DFT results

Task: estimate the DFT (r2SCAN) result for Zr4N5 (space group I4/m).
Answer: formation energy -1.79 eV/atom

Q: What does r²SCAN+rVV10 give for RbCo2O3(TeO3) (space group R3) (remark: the magnetic order is undecided)?
A: The net magnetic moment is 0.00 μB/atom.